Calculated properties

r2SCAN run on Cd7 Se8 Y1 (P4/mmm, #123), dopants far apart finished: minimum Y–Y separation = 5.722 Å
r2SCAN run on Mg9La16Y2 (C2/m), close pair finished: minimum Y–Y separation = 3.758 Å
r2SCAN run on Sb7 Y1 (Pm, #6), dopants far apart finished: minimum Y–Y separation = 4.349 Å